First-principles data

| crystal | space group | method | remark | result |
|---|---|---|---|---|
| RbCaSbCl₆ | P312 | DFT (LDA) | doubtful: it relaxed to a cell whose proportions differ from the given one's by over 8%; without LO-TO splitting | top optical phonon 272 cm-1 |
| SrPdBr6 | R-3 | N12 | - | lowest optical phonon at the zone centre (negative if imaginary) 47.06 cm⁻¹ |
| CsAsO3 | Pmmn | DFT-r2SCAN | - | energy of formation -1.44 eV/atom |
| CsLiTiF₆ | P312 | SevenNet-0 (machine-learned potential) | - | energy of formation -3.25 eV/atom |
| TiS (titanium monosulfide) | P6̄m2 | r2SCAN+rVV10 | - | density of states within about 0.2 eV of the Fermi level 0.161 states/eV per atom; mean Fermi velocity 2.396 10⁵ m/s |
| ScZrRh₂ | Fm3̄m | SG4 | - | density of states within about 0.2 eV of the Fermi level 0.786 states/eV per atom; mean Fermi velocity 4.239 10⁵ m/s; Drude plasma energy (mean over directions) 5.503 eV; resistivity times mean free path, ρλ (mean over directions) 8.385 10⁻¹⁶ Ω m² |
| MgHg₂SSe₂ | Cmc2₁ | DFT-r2SCAN | - | volume 27.1 Å³/atom |
| LaMnSi₃ | I4mm | PET-OMat-S (machine-learned potential) | - | energy of formation -0.49 eV/atom |